Calculated properties

* tetragonal CeFe2Si2 (space group I4/mmm): r²SCAN (remark: without LO-TO splitting) highest Γ-point phonon frequency 432 cm^-1
* orthorhombic AlS (space group Pnnm): GGA-PBEsol (remark: without LO-TO splitting) highest Γ-point phonon frequency 494 cm^-1
* rhombohedral CaLa2SnO6 (space group R3): r²SCAN (remark: without LO-TO splitting) highest Γ-point phonon frequency 639 cm^-1
* monoclinic Ti2N2O (space group C2/m), keeping the Hf2N2O lattice: GGA-PBEsol (remark: without LO-TO splitting) highest Γ-point phonon frequency 694 cm^-1
* tetragonal AgInS2 (space group P-4m2): BEEF-vdW (remark: without LO-TO splitting) highest Γ-point phonon frequency 269 cm^-1
* monoclinic CaH4O2BrCl (space group Cm), keeping the SrH4O2BrCl lattice: MACE-MPA-0 (machine-learned potential) (remark: without LO-TO splitting) highest Γ-point phonon frequency 3515 cm^-1
* cubic Cs2CdGeCl6 (space group Fm-3m): PET-MAD-S 1.6 (machine-learned potential) (remark: without LO-TO splitting) highest Γ-point phonon frequency 266 cm^-1
* tetragonal MgLaSn2 (space group P4/mmm): optB88-vdW (remark: without LO-TO splitting) highest Γ-point phonon frequency 183 cm^-1